DFT results

When InAg3Ga4S8 (P4/m) is calculated with r²SCAN, the mean atomic volume is 21.1 Å³/atom.

When neutral Sb on the Y site (Sb$_\text{Y}$) in YNi$_4$Sb$_2$ (P4$_2$/mnm, #136) (pure-element reservoirs, 28-atom supercell) is calculated with PET-OMAD-S (machine-learned potential), the formation energy is 3.79 eV.

We ran r²SCAN on a Ta$_3$W$_4$Mo(110) slab (P4/mmm, #123) (9.0 Å slab) (remark: doubtful) and found that its near-Fermi-level density of states (DOS, window half-width ≈ 0.2 eV) is 0.655 states/eV per atom.

When TaO$_2$I (Cmcm, #63) is calculated with DFT-LDA, the theoretical E$_g$ (direct) is 0.872 eV.

When neutral interstitial Li (Li$_\text{i}$) in caesium tetrachloroferrate(III) (CsFeCl$_4$) (Pnma, #62) (calculated in a cell of 24 atoms) is calculated with HSE, the theoretical widest gap in the density of states around E$_F$ is 2.216 eV, the theoretical E$_{LUMO}$ − E$_{HOMO}$ is 0.121 eV, the net spin magnetization integrated over the cell is 19 μB and the maximum spin magnetic moment on a single atom is 3.894 μB.

When Zr-site Cr (Cr$_\text{Zr}$) in cubic barium zirconium oxide (Pm$\bar{3}$m, #221) (1/8 substitution) is calculated with r²SCAN, the unit cell dimension a is 4.172 Å, the average distance from the impurity site to the 6 nearest atoms is 1.993 Å and the ΔV/V (per-atom volumes) is -2.373 %.

We ran GGA-PBEsol on O-site N (N$_\text{O}$) (3-fold site) in a sheet of MnTeMoO$_6$ (1/24 substitution) (remark: not the ground state) and found that its unit cell dimension a is 5.000 Å, its b-axis lattice constant is 5.316 Å, its height difference Δz between the highest and lowest atoms is 7.635 Å, its average distance from the impurity site to the 3 nearest atoms is 1.995 Å and its per-atom area change ΔA/A$_0$ is -0.475 %.

We ran HSE on MgLa$_2$Co$_2$ (Immm, #71) (remark: doubtful: it includes the strain energy of another functional's geometry) and found that its formation enthalpy is 0.25 eV atom⁻¹.

We ran HSE on a RuCo$_3$(11$\bar{2}$0) slab (P$\bar{6}$m2, #187) (7.7 Å slab) and found that its theoretical band gap E$_g$ is 0.00 eV.

We ran GGA-PBEsol on neutral As on the Te site (As$_\text{Te}$) in a sheet of TeAsCl (calculated in a cell of 36 atoms) (remark: doubtful) and found that its workfunction is 6.73 eV.

When In-site Cd (Cd$_\text{In}$) in InGa$_5$P$_6$ (R3, #146) (1/4 substitution) is calculated with r²SCAN, the unit cell dimension a is 6.743 Å, the lattice constant c is 19.25 Å, the average distance from the impurity site to the 4 nearest atoms is 2.512 Å and the ΔV/V (per-atom volumes) is -0.174 %.

We ran r2SCAN+rVV10 on a sheet of HfTi2Se6 (P-31m) (1 layer) and found that its ionization potential (IP) is 5.48 eV.